Computed values

Q: What does G0W0@ωB97X-D3(BJ)//ωB97X-D3(BJ) give for gaseous Al(tBu)3 (name: tris(tert-butyl)aluminium)?
A: The binding energy of occupied level 1 (counted from the highest, with levels of like energy grouped) is 8.5 eV.

Q: What does G0W0@ωB97X-D3(BJ)//ωB97X-D3(BJ) give for gaseous Si(NMe2)3(OEt) (name: tris(dimethylamino)(ethoxy)silane)?
A: The binding energy of occupied level 1 (counted from the highest, with levels of like energy grouped) is 8.1 eV, the binding energy of occupied level 2 (counted from the highest, with levels of like energy grouped) is 8.7 eV, the binding energy of occupied level 3 (counted from the highest, with levels of like energy grouped) is 10.5 eV, the binding energy of occupied level 4 (counted from the highest, with levels of like energy grouped) is 11.1 eV, the binding energy of occupied level 5 (counted from the highest, with levels of like energy grouped) is 12.2 eV and the binding energy of occupied level 6 (counted from the highest, with levels of like energy grouped) is 12.9 eV.

Task: estimate the G0W0@ωB97X-D3(BJ)//ωB97X-D3(BJ) result for gaseous RuCp (name: (cyclopentadienyl)ruthenium) (remark: not checked against measurements).
Answer: binding energy of occupied level 1 (counted from the highest, with levels of like energy grouped) 5.6 eV, binding energy of occupied level 2 (counted from the highest, with levels of like energy grouped) 6.7 eV, binding energy of occupied level 3 (counted from the highest, with levels of like energy grouped) 7.1 eV, binding energy of occupied level 4 (counted from the highest, with levels of like energy grouped) 7.3 eV, binding energy of occupied level 5 (counted from the highest, with levels of like energy grouped) 7.6 eV and binding energy of occupied level 6 (counted from the highest, with levels of like energy grouped) 9.2 eV

Task: estimate the G0W0@ωB97X-D3(BJ)//ωB97X-D3(BJ) result for gaseous GaF2(NH2) (name: amidodifluorogallium).
Answer: binding energy of occupied level 1 (counted from the highest, with levels of like energy grouped) 11.0 eV

Task: estimate the G0W0@ωB97X-D3(BJ)//ωB97X-D3(BJ) result for gaseous SiMe2(OSiMe3) (name: dimethyl(trimethylsiloxo)silicon) (remark: not checked against measurements).
Answer: binding energy of occupied level 1 (counted from the highest, with levels of like energy grouped) 7.5 eV, binding energy of occupied level 2 (counted from the highest, with levels of like energy grouped) 10.4 eV, binding energy of occupied level 3 (counted from the highest, with levels of like energy grouped) 10.7 eV, binding energy of occupied level 4 (counted from the highest, with levels of like energy grouped) 11.1 eV, binding energy of occupied level 5 (counted from the highest, with levels of like energy grouped) 12.4 eV and binding energy of occupied level 6 (counted from the highest, with levels of like energy grouped) 12.8 eV

Task: estimate the G0W0@ωB97X-D3(BJ)//ωB97X-D3(BJ) result for gaseous MoO2Cl(OH) (name: chloro(hydroxo)dioxomolybdenum) (remark: not checked against measurements).
Answer: binding energy of occupied level 1 (counted from the highest, with levels of like energy grouped) 12.0 eV, binding energy of occupied level 2 (counted from the highest, with levels of like energy grouped) 12.2 eV, binding energy of occupied level 3 (counted from the highest, with levels of like energy grouped) 12.3 eV, binding energy of occupied level 4 (counted from the highest, with levels of like energy grouped) 12.6 eV, binding energy of occupied level 5 (counted from the highest, with levels of like energy grouped) 12.9 eV and binding energy of occupied level 6 (counted from the highest, with levels of like energy grouped) 13.5 eV

Task: estimate the G0W0@ωB97X-D3(BJ)//ωB97X-D3(BJ) result for gaseous ZrFCl3 (name: trichlorofluorozirconium) (remark: not checked against measurements).
Answer: binding energy of occupied level 1 (counted from the highest, with levels of like energy grouped) 12.2 eV, binding energy of occupied level 2 (counted from the highest, with levels of like energy grouped) 12.5 eV, binding energy of occupied level 3 (counted from the highest, with levels of like energy grouped) 13.0 eV, binding energy of occupied level 4 (counted from the highest, with levels of like energy grouped) 13.7 eV, binding energy of occupied level 5 (counted from the highest, with levels of like energy grouped) 15.9 eV and binding energy of occupied level 6 (counted from the highest, with levels of like energy grouped) 16.2 eV

Q: What does G0W0@ωB97X-D3(BJ)//ωB97X-D3(BJ) give for gaseous LaH(iPr)2 (name: hydridodiisopropyllanthanum) (remark: not checked against measurements)?
A: The binding energy of occupied level 1 (counted from the highest, with levels of like energy grouped) is 7.2 eV, the binding energy of occupied level 2 (counted from the highest, with levels of like energy grouped) is 7.6 eV, the binding energy of occupied level 3 (counted from the highest, with levels of like energy grouped) is 8.1 eV, the binding energy of occupied level 4 (counted from the highest, with levels of like energy grouped) is 12.1 eV, the binding energy of occupied level 5 (counted from the highest, with levels of like energy grouped) is 12.1 eV and the binding energy of occupied level 6 (counted from the highest, with levels of like energy grouped) is 13.8 eV.

Q: What does G0W0@ωB97X-D3(BJ)//ωB97X-D3(BJ) give for gaseous NbF2Cl3 (name: trichlorodifluoroniobium) (remark: not checked against measurements)?
A: The binding energy of occupied level 1 (counted from the highest, with levels of like energy grouped) is 12.6 eV, the binding energy of occupied level 2 (counted from the highest, with levels of like energy grouped) is 12.7 eV, the binding energy of occupied level 3 (counted from the highest, with levels of like energy grouped) is 12.9 eV, the binding energy of occupied level 4 (counted from the highest, with levels of like energy grouped) is 14.5 eV, the binding energy of occupied level 5 (counted from the highest, with levels of like energy grouped) is 14.6 eV and the binding energy of occupied level 6 (counted from the highest, with levels of like energy grouped) is 15.1 eV.

Task: estimate the G0W0@ωB97X-D3(BJ)//ωB97X-D3(BJ) result for gaseous SnOCl (name: chlorooxotin) (remark: not checked against measurements).
Answer: binding energy of occupied level 1 (counted from the highest, with levels of like energy grouped) 10.4 eV, binding energy of occupied level 2 (counted from the highest, with levels of like energy grouped) 10.5 eV, binding energy of occupied level 3 (counted from the highest, with levels of like energy grouped) 11.3 eV, binding energy of occupied level 4 (counted from the highest, with levels of like energy grouped) 11.8 eV, binding energy of occupied level 5 (counted from the highest, with levels of like energy grouped) 11.8 eV and binding energy of occupied level 6 (counted from the highest, with levels of like energy grouped) 11.9 eV

Task: estimate the G0W0@ωB97X-D3(BJ)//ωB97X-D3(BJ) result for gaseous SiMe3(SH) (name: trimethyl(sulfanyl)silane).
Answer: binding energy of occupied level 1 (counted from the highest, with levels of like energy grouped) 9.5 eV, binding energy of occupied level 2 (counted from the highest, with levels of like energy grouped) 11.0 eV, binding energy of occupied level 3 (counted from the highest, with levels of like energy grouped) 11.3 eV, binding energy of occupied level 4 (counted from the highest, with levels of like energy grouped) 13.4 eV, binding energy of occupied level 5 (counted from the highest, with levels of like energy grouped) 13.8 eV and binding energy of occupied level 6 (counted from the highest, with levels of like energy grouped) 14.1 eV

Task: estimate the G0W0@ωB97X-D3(BJ)//ωB97X-D3(BJ) result for gaseous WCl4(OiPr)2 (name: tetrachlorodiisopropoxotungsten) (remark: not checked against measurements).
Answer: binding energy of occupied level 1 (counted from the highest, with levels of like energy grouped) 10.3 eV, binding energy of occupied level 2 (counted from the highest, with levels of like energy grouped) 10.7 eV, binding energy of occupied level 3 (counted from the highest, with levels of like energy grouped) 10.8 eV, binding energy of occupied level 4 (counted from the highest, with levels of like energy grouped) 10.9 eV, binding energy of occupied level 5 (counted from the highest, with levels of like energy grouped) 11.1 eV and binding energy of occupied level 6 (counted from the highest, with levels of like energy grouped) 11.2 eV